First-principles data

Crystal	Symmetry	System	Theory	Remark	Result	experiment
CoMnO4	I4_1md	-	r2SCAN+U	-	energy of formation -1.3 eV/atom	-
Ba2PdTe2	Ibam	-	GGA-PBE	-	energy above competing phases 97 meV/atom	-
NaCr2F6	P1	-	r2SCAN+U	the magnetic order is undecided	net moment 0.0 μB/atom	-
LuZnPSe	P6_3mc	-	r2SCAN+rVV10	-	net moment 0.0 μB/atom	-
CaCd2As2	P-3m1	-	HSE06 with spin-orbit coupling	-	calculated band gap 1.0 eV	-
KCu2NbS4	Pma2	element: K, temperature: 800, vacancies: 2	PET-MAD, by classical dynamics	an upper limit	log10 of K's tracer diffusion coefficient (or its upper limit) at 800 K with 2% of its sites empty, in dynamics under a universal potential -6.41 cm²/s; log10 of K's ionic conductivity (or its upper limit) at 800 K with 2% of its sites empty, in dynamics under a universal potential -2.39 S/cm	-
FeNbCl6	C2	element: Nb	PBEsol+U+V (U and V by linear response)	-	largest moment of an atom by PBEsol+U+V 3.57 μB	-
CI6Cl3	Cm	-	r2SCAN+D4	-	volume 38 Å³/atom	-
TiPtSi	F-43m	-	r2SCAN+rVV10	-	volume 17 Å³/atom	-
Na2CuAuO4	P2/c	-	r2SCAN+rVV10	-	calculated band gap 0.7 eV	-
lithium hydride	P6_3/mmc	-	GGA-PBE	-	density 0.71 g/cm³; cohesive energy 2.33 eV/atom	LiH (Fm-3m): cohesive energy = 112.1 kcal/mol; LiH (cubic, Fm-3m): density = 0.78 g/cm³ (298 K)
MgBe2H6	C2/c	-	r²SCAN	-	density 1.03 g/cm³; energy above competing phases 17 meV/atom; cohesive energy 2.72 eV/atom	-